Simulation summary

With DFT (r2SCAN), we obtain for a Si dangling bond (backed by three Si) near the interface of SiO2 on Si0.75Ge0.25(001) strained to Si (0.8 Å into the Si0.75Ge0.25 from interface 2, total charge +1, reaction: Si-F → bare Si + F in a nearby bond) (remark: one path at one site in one model; the products have a lower arrangement; not checked against measurements) an energy of the final state relative to the neutral passivated site alone and a hole at the valence edge of Si0.75Ge0.25 of 1.99 eV.
Calculations on non-polar orthorhombic (Pbcn) Hf0.5Zr0.5O2 with Ba on 6.25% of the cation sites and Nb on 12.5% of the cation sites (stress-free, one quasi-random Hf13Zr13Nb4Ba2O64 cell) with r2SCAN+rVV10 (remark: not checked against measurements) yield a shortest edge of the pseudocubic cell of 4.970 Å, a middle edge of the pseudocubic cell of 5.229 Å and a longest edge of the pseudocubic cell of 5.658 Å.
Calculations on an unsupported (001) nanosheet comprising 6 cationic layers of m-HfO$_2$ (P21/c) (2 × 1 lateral supercell, no passivation, Sc_Hf ×2 and V_O ×1 per 53 Å² cell, dopants in the mid-slab layers) with LDA on r2SCAN+rVV10 geometries (remark: not checked against measurements) yield a solution energy (taking up bixbyite Sc2O3 and giving off monoclinic HfO2) of 0.771 eV per Sc and a magnitude of the change on doping in the vacuum-level step of 0.45 eV.
Calculations on a B$_\text{N}$ center in zincblende BN (charge +3, spin 1/2, about C1 symmetry, nucleus: N with 4 B at 1.48 to 1.58 Å, 2.69 Å from the atom with the most spin) with hybrid DFT (HSE06) (remark: this charge is never the stable one) yield a net p spin on the atom (in its PAW sphere) of 0.021 electrons.
Calculations on IrCl3 on Ir(111) with 7.8 preadsorbed Cl atoms per nm² (1.03 nm² cell) with r2SCAN+rVV10//rev-vdW-DF2 (remark: the same calculation in rev-vdW-DF2 missed its lab check on clean surfaces; the layer rearranges into a higher form than its reference, and a lower one may exist; an adsorbed state may be short-lived; the search may have missed a lower arrangement of the layer) yield an adsorption energy (negative if bound) of -2.32 eV.
With DFT (r2SCAN), we obtain for a Fe$_\text{Te}$ center in alpha-TeO$_2$ (remark: this charge state isn't settled) a distance from the Fe atom to its nearest neighbour, O (charge -1) of 1.83 Å, a displacement of the Fe atom from the lattice site (charge -1) of 0.38 Å, a distance from the Fe atom to its nearest neighbour, O (charge -2) of 1.91 Å and a displacement of the Fe atom from the lattice site (charge -2) of 0.50 Å.
With G0W0@ωB97X-D3(BJ)//ωB97X-D3(BJ), we obtain for gaseous MnO2Cl (name: chlorodioxomanganese) (remark: not checked against measurements; a ground state's spin is unsure) a binding energy of occupied level 7 (counted from the highest, with levels of like energy grouped) of 13.1 eV, a binding energy of occupied level 8 (counted from the highest, with levels of like energy grouped) of 13.1 eV, a binding energy of occupied level 9 (counted from the highest, with levels of like energy grouped) of 13.4 eV, a binding energy of occupied level 10 (counted from the highest, with levels of like energy grouped) of 13.4 eV, a binding energy of occupied level 11 (counted from the highest, with levels of like energy grouped) of 13.8 eV and a binding energy of occupied level 12 (counted from the highest, with levels of like energy grouped) of 14.4 eV.
Calculations on an O atom (bonded to 2 In and 1 Ga; 3.97 Å from the defect) at an O vacancy holding two H (charge 0; as two H on metals; the missing O was bonded to 3 Ga; nearest metals Ga at 2.0 Å, Ga at 2.1 Å, Ga at 2.5 Å, Ga at 3.4 Å and In at 3.5 Å) in amorphous indium gallium oxide with an atomic In:Ga ratio of 1:5 with DFT (r2SCAN) (remark: such values missed their lab check; a learned potential made the glass) yield a quadrupole coupling C_Q of ¹⁷O of 4.37 MHz and a field-gradient asymmetry η of 0.47.
Calculations on migration of the C interstitial in TiSi$_2$ [Cmcm, no. 63] (highest saddle point along the three-dimensional migration path, C adjacent to 3 Si and 2 Ti) with DFT (r2SCAN) (remark: rough, from a coarse k-mesh) yield a relaxation volume of 9.9 Å³.
With hybrid DFT (HSE06), we obtain for the Ge$_\text{Si}$-O$_\text{C}$ associate in 4H-SiC (4H polytype, charge +1, spin 1/2, on the hexagonal site of C and the quasi-cubic site of Si, about Cs symmetry, nucleus: O with 3 Si at 1.83 to 1.85 Å, part of the defect, 2.56 Å from the atom with the most spin) an isotropic ¹⁷O hyperfine coupling a of -190 MHz, an axial ¹⁷O hyperfine coupling b (A∥ = a + 2b) of -12.0 MHz, a quadrupole coupling eQVzz/h of ¹⁷O of 6.38 MHz, a field-gradient asymmetry η of 0.06, a net spin on the atom (in its Voronoi cell) of 0.121 electrons and a net s spin on the atom (in its PAW sphere) of 0.020 electrons.
With r2SCAN+rVV10//rev-vdW-DF2, we obtain for Ta(CH$_3$)$_3$Cl$_2$_ad → Ta(CH$_3$)$_2$Cl$_2$_ad + CH$_3$_ad on Cl-precovered TaSi$_2$(10$\bar{1}$2) (Si-term., 7.9 Cl_ad/nm²) (A = 1.53 nm²) (remark: the same calculation in rev-vdW-DF2 missed its lab check on clean surfaces' barriers; the surface itself rearranges; counts from the reactant's rearranged layer; the top may be too high, as its layer is in a higher form than the reactant's; may include a further rebuilding of the surface; DFT didn't follow the whole path) an energy of the transition state relative to the gas-phase reactant of 0.58 eV.
With harmonic transition-state theory on r2SCAN+rVV10//rev-vdW-DF2, we obtain for the surface step Al(N(CH$_3$)$_2$)(EtCp)* → Al(N(CH$_3$)$_2$)* + EtCp* on the Al/Ir-terminated IrAl(110) surface (remark: the same calculation in rev-vdW-DF2 missed its lab check on barriers; an adsorbate's ring lies on the surface, and has nearly left its metal) a log10 of the forward rate constant in s⁻¹ (200 °C) of 8.3, a log10 of the forward rate constant in s⁻¹ (300 °C) of 9.2 and a log10 of the forward rate constant in s⁻¹ (400 °C) of 9.9.
With rev-vdW-DF2, we obtain for the reaction Si$_2$H$_6$* → 2 SiH$_3$* on Si-terminated Mo$_3$Si(110) precovered with 8.9 Si per nm² (A = 1.35 nm²) (remark: this method missed its lab check on clean surfaces' barriers; it binds differently on the clean surface; the clean surface's value is doubtful) an energy of the transition state less that on the clean surface, both relative to the gas of 1.92 eV.
With DFT-LDA, we obtain for antipolar orthorhombic Pbca ZrO$_2$ with a barium cation fraction of 6.25% and a compensating oxygen-vacancy concentration of 3.12% of O sites (in-plane cell vectors of the polar phase's (111) plane scaled by +2% biaxial strain, own orientation of lowest energy, one special quasi-random Zr$_{30}$Ba$_2$O$_{62}$ cell) (remark: not checked against measurements; the polar phase is strongly distorted) an energy relative to the polar Pca21 film of -0.7 meV per formula unit.
Calculations on helium trapped by the nitrogen vacancy in ZrN [Fm$\bar{3}$m, no. 225] (He coordinated by 3 Zr and 3 N, vacancy formation energy included, He referenced to He gas and removed N to elemental N) with PBEsol on rescaled r2SCAN geometries (remark: not checked against measurements) yield a solution energy (without zero-point energy) of 6.40 eV and a solution energy (with zero-point energy from r2SCAN) of 6.50 eV.
Calculations on the reaction Na-O + H2 → Na-H + H-O of one molecule with one Na-O bond in amorphous Na2Si2O5 (at one 2.41 Å bond picked for a low transition state, with the attacked Na bonded to 4 O, and the leaving O to 1 Si and 4 Na at angles of 76°, 89°, 112° and 137° to the bond) with r2SCAN on r2SCAN+rVV10 geometries (remark: the same calculation in r2SCAN+rVV10 missed its lab check on reaction energies; a learned potential made the glass; other bonds change too; the search is unsure in glasses with a metal) yield a reaction energy (from the free gas and the empty glass, negative if favourable) of 1.44 eV.